First-principles data

| Crystal | Symmetry | System | Functional | Result |
|---|---|---|---|---|
| CsInO2 | R-3m | on the lattice of RbInO2 | evGW0@PBEsol | calculated smallest direct gap 4.017 eV |
| Cd3Zn4Se7 | #160 | (0001) biaxial strain, ε = +1% | HSE06 hybrid DFT | calculated smallest direct gap 1.724 eV; energy relative to the unstrained cell 1.619 meV/atom; mean in-plane stress, positive in tension 1.002 GPa |